Task: estimate the DFT (PBEsol) result for rhombohedral GeTe (+1.8% shear deformation between [11-20] and [1-100]) (remark: without LO-TO splitting).
Answer: highest Γ-point phonon frequency 124 cm-1
As measured, unstrained GeTe (rhombohedral, R3m) has a highest zone-centre phonon of 122 cm⁻¹ (A1 mode, Raman).

Task: estimate the hybrid DFT (HSE06) result for tetragonal Mg$_{5}$O$_{2}$Te$_{3}$ (I-4m2) (remark: without LO-TO splitting).
Answer: highest Γ-point phonon frequency 469 cm-1

Q: What does DFT (PBEsol) give for tetragonal ordered MgSe$_{0.25}$Te$_{0.75}$ (I-42m) (-0.8% biaxial strain parallel to (001)) (remark: without LO-TO splitting)?
A: The highest Γ-point phonon frequency is 295 cm-1.

Q: What does PET-OMAD-S+D3(BJ) (machine-learned potential) give for cubic NaAgSe (sodium silver selenide) (F-43m) (remark: without LO-TO splitting)?
A: The highest Γ-point phonon frequency is 222 cm-1.